DFT results

[r2SCAN+rVV10] amorphous SiO2 with 4.1 OH per nm², reaction O-H* + HfCp(NMe2)3 → O-Hf(C5H5)(NMe2)2* + HNMe2 (HfCp(NMe2)3 = (cyclopentadienyl)tris(dimethylamido)hafnium) at a full inhibitor layer of pivalic acid (bound by tBuCOOH + OH* → C5H9O2* + H2O; 2.8 per nm²), less one molecule per cell,, 1.45 nm² cell (remark: not checked against measurements; one patch of a glass that a learned potential made; the separated products may be too high; the slab has a lower form): overall energy change of reaction from isolated reactants to isolated products = -0.72 eV
[r²SCAN] amorphous InGaZnO4, hydroxyl's H at interstitial H (charge +1) (remark: such values missed their lab check, which had only other elements; a learned potential made the glass; some sites aren't minima in HSE06; some sites include a lasting rearrangement of the glass): ²H nuclear quadrupole coupling constant C_Q (mean absolute value, 61 sites) = 0.239 MHz, smallest absolute ²H quadrupole coupling constant C_Q among 61 sites = 0.117 MHz, ²H nuclear quadrupole coupling constant C_Q (absolute value, maximum over 61 sites) = 0.311 MHz, 1σ width of the distribution of ²H quadrupolar coupling (C_Q) magnitudes over 61 sites = 0.040 MHz, arithmetic mean of the ²H C_Q magnitudes at the 4 sites where the O carrying the H is bound to 1 Ga and 1 Zn = 0.251 MHz, arithmetic mean of the ²H C_Q magnitudes at the 7 sites where the O carrying the H is bound to 1 Ga and 2 Zn = 0.242 MHz
[DD-PBE0 on HSE06 geometries] diamond cubic Si [Fd-3m], B on Si's site next to Pt on Si's site, charge 0, spin 1/2, about C3v symmetry, nucleus: Si with 4 Si at 2.35 to 2.38 Å, 7.83 Å from the atom with the most spin, mean of 3 alike (remark: the isotropic part lacks core polarization): isotropic ²⁹Si hyperfine parameter A_iso = -4.73 MHz, axial component b of the ²⁹Si hyperfine tensor (A∥ = a + 2b) = -1.31 MHz
[optB88-vdW//rev-vdW-DF2] bond scission of adsorbed CCHC(C)O that gives CCHCC* and O* on ruthenium (10-11) (remark: not checked against measurements): surface reaction energy ΔE, each adsorbate in its own cell = -0.47 eV
[r2SCAN ΔSCF on r2SCAN+rVV10 geometries] gaseous tetrachlorooxomolybdenum (MoOCl4), Mo atom (bonded to O and 4 Cl), isolated molecule (remark: its lab check passed, but lacked some of these elements; functionals disagree widely; less sure for a transition metal in a compound): core-level Mo 3d5/2 binding-energy shift (relative to Mo bonded to 6 C in gaseous hexacarbonylmolybdenum) = 5.23 eV, initial-state part of the Mo 3d5/2 shift (relative to Mo bonded to 6 C in gaseous hexacarbonylmolybdenum) = 4.94 eV, final-state (screening) part of the Mo 3d5/2 shift (relative to Mo bonded to 6 C in gaseous hexacarbonylmolybdenum) = 0.29 eV
[r2SCAN+rVV10//rev-vdW-DF2] CH3CHOH on Mo(110) with 1.8 preadsorbed CH2CHCHCH2 per nm², 1.12 nm² cell (remark: the same calculation in rev-vdW-DF2 missed its lab check on clean surfaces): formation energy taking CH4(g), H2O(g) and H2(g) as reference states = 1.30 eV, coverage-induced change in adsorption energy from the clean surface (positive if weaker) = 0.27 eV
[r2SCAN+rVV10] As dangling bond, one As, one Ga and one In backbond, near the Al2O3/In0.5Ga0.5As(001) interface with As-terminated In0.5Ga0.5As, 1.3 Å into the In0.5Ga0.5As from interface 1, the upper As-terminated (001) face of In0.5Ga0.5As against Al2O3, total charge 0, reaction: As-H + H′2 → As-H′ + HH′ (remark: one path at one site in one model; not checked against measurements): initial state (IS) energy with the noninteracting neutral passivated defect and H2 gas molecule as the reference = 0.01 eV, ETS − [E(neutral passivated site) + E(H2, gas)] = 2.15 eV, energy of the final configuration relative to an isolated uncharged passivated centre and one H2 molecule in vacuum = 0.47 eV
[HSE06 at r2SCAN's lattice] alpha-Al2O3 [R-3c], C on Al's site next to N on O's site, charge 0, C1 symmetry: d(C–N) at the defect = 1.292 Å
[transition-state theory on HSE06-D3(BJ)//r2SCAN+rVV10] amorphous HfO2 surface with an OH density of 6.7 nm⁻², reaction Hf(NMe2)4 → HfC8H24N4(H)* (in which the surface's O-H bond parts, with what it took from the surface in brackets; Hf(NMe2)4 = tetrakis(dimethylamido)hafnium) at a full inhibitor layer of butylamine (bound by BuNH2 + OH* → C4H10N* + H2O; 4.2 per nm²), less one molecule per cell,, 1.19 nm² cell, gas at 10 Pa (remark: not checked against measurements; from a constrained structure, not a true saddle; one patch of a glass that a learned potential made; the product can fall back, so it assumes a further step that takes 1 s; the top may be a constrained point on the way into the layer; with estimated vibrations): log₁₀ of the net reaction rate per surface site (s⁻¹) at 150 °C, side reactions ignored = -11.9, log₁₀ of the net reaction rate per surface site (s⁻¹) at 250 °C, side reactions ignored = -13.6, log₁₀ of the net reaction rate per surface site (s⁻¹) at 350 °C, side reactions ignored = -14.8
[r2SCAN+rVV10] clean Si(001) 2×1, reaction NH3(g) → NH2* + H* (dissociative adsorption; NH2 goes to the Si atom and H to the Ge atom) at neighbouring atoms of two dimers in one row (bare Si and bare Ge), 2.36 nm² cell (remark: not checked against measurements; the adsorbed state is at another site): energy of adsorption before reaction, with negative values for bound states = -1.69 eV
[HSE06 on r2SCAN geometries] amorphous In-Ga mixed oxide with a molar In-to-Ga ratio of 1:2, In atom (bonded to 5 O; 3.28 Å from the defect) at an O vacancy holding two H (charge 0; as two H on metals; the missing O was bonded to 4 Ga; nearest metals Ga at 1.6 Å, Ga at 2.1 Å, Ga at 2.3 Å, Ga at 2.3 Å and Ga at 3.2 Å) (remark: such values missed their lab check, which had only other elements; a learned potential made the glass): quadrupole coupling constant C_Q of ¹¹⁵In = 163 MHz
[LAK on r2SCAN geometries] amorphous In-Ga-Zn oxide (In:Ga:Zn = 1:1:2), O atom (bonded to 2 In, 1 Ga and 1 Zn; 3.72 Å from the defect) at interstitial H (charge +1; as a hydroxyl; nearest metals Zn at 2.3 Å, In at 2.5 Å, Zn at 2.6 Å, In at 2.7 Å and Zn at 3.2 Å) (remark: such values missed their lab check; a learned potential made the glass): NQCC C_Q for ¹⁷O = 2.69 MHz